DFT results

Compound & System & Theory & Remark & Result \\
\hline
rutile SnO$_2$ & Rh at the Sn position & r2SCAN & this charge state isn't settled & Q$_{Bader}$(Rh), q = +2 1.93 e \\
SiI4 adsorbed on Ni/Si-terminated NiSi(111) & - & optB88-vdW//rev-vdW-DF2 & the same calculation in rev-vdW-DF2 missed its lab check on binding energies; some starts fell apart, so it may be short-lived & ΔG$_{ads}$ (harmonic approximation, 200 °C, 10 Pa) 0.42 eV; ΔG$_{ads}$ (harmonic approximation, 300 °C, 10 Pa) 0.68 eV; ΔG$_{ads}$ (harmonic approximation, 400 °C, 10 Pa) 0.94 eV \\
Cl-terminated Si(110) & reaction GeH4(g) + Cl* → GeH3* + HCl(g) (exchange with a surface group; the two bonds swap partners) at a surface Si atom, 1.25 nm² surface cell & r²SCAN+rVV10 & not checked against measurements; includes the strain of a crowded layer & adsorption energy of the reactant before it reacts (negative values mean binding) -0.16 eV; reaction energy from separated reactants to separated products 0.55 eV; ΔE$_{rxn}$ from the separated reactants to the adsorbed products, prior to desorption 2.90 eV \\
alpha-quartz SiO$_2$ & pair made of B at the Si position and an interstitial H atom, charge -1, spin 1/2, about C1 symmetry, nucleus: O with 1 B at 1.47 Å and 1 Si at 1.58 Å, 2.35 Å from the atom with the most spin & HSE06 & this charge is never the stable one & smallest-magnitude principal value of the ¹⁷O hyperfine tensor -0.20 MHz; ¹⁷O A-tensor eigenvalue of intermediate magnitude -0.39 MHz; ¹⁷O HFC principal value A$_{ii}$ (greatest in magnitude) -19.0 MHz; core spin-polarisation contribution to A$_{iso}$(¹⁷O) 4.77 MHz \\
a-InGaZnO (In:Ga:Zn = 1:3:6) & O atom (bonded to 2 Ga and 1 Zn; 2.98 Å from the defect) at an O vacancy (charge 0; the missing O was bonded to 1 In, 2 Ga and 1 Zn; nearest metals Ga at 1.6 Å, Ga at 1.7 Å, Zn at 1.8 Å, In at 2.8 Å and Ga at 3.2 Å) & r2SCAN & such values missed their lab check; a learned potential made the glass & ¹⁷O C_Q 4.80 MHz; quadrupolar asymmetry parameter η$_Q$ 0.28 \\
gaseous GeCl2(NH2)2 & name: diaminodichlorogermane & binary-encounter-Bethe (BEB) theory on Hartree-Fock orbitals with an ωB97M-V threshold & not checked against measurements & total ionization cross section at an incident electron energy of 12 eV 0.320 Å²; total ionization cross section at an incident electron energy of 15 eV 1.73 Å²; total ionization cross section at an incident electron energy of 20 eV 4.86 Å²; total ionization cross section at an incident electron energy of 30 eV 9.38 Å²; total ionization cross section at an incident electron energy of 50 eV 13.1 Å²; total ionization cross section at an incident electron energy of 70 eV 13.9 Å² \\
surface reaction HCOOH_ads → CHOH_ads + O_ads on single-crystal Ir(211) & - & rev-vdW-DF2 & not checked against measurements & Δ$_r$E for separately adsorbed species -0.60 eV \\
short-circuited Cu(001)/PbZr$_{0.5}$Ti$_{0.5}$O$_3$(001)/Cu(001) capacitor with a tetragonal P4mm film & 17 cation planes thick, ending in (Zr,Ti)O2, ordered alloy, fcc Cu strained to fit the film, abrupt single-domain model & PBEsol with a finer k-mesh on r²SCAN+rVV10 geometries & the same calculation in r2SCAN+rVV10 missed its lab check; a band edge may be pinned at the Fermi level; includes any change in the interface's bonding & change in electron barrier height on polarisation reversal (pointing away from the electrode minus towards it) 1.00 eV \\